Calculated properties

Calculations on tetragonal Hf3ZrO8 [I-42m, tetragonal] with HSE06@PBE yield a calculated energy band gap of 6.4 eV.